Simulation summary

Calculations on fluorine on the Si(111) surface strained by +1.2% with HSE06 hybrid DFT yield an ionisation potential of 7.00 eV and an electron affinity χ of 5.95 eV.
With HSE06 hybrid DFT, we obtain for ⅔ H + ⅓ Br on diamond (111) at −1.5% strain an ionisation potential of 5.58 eV.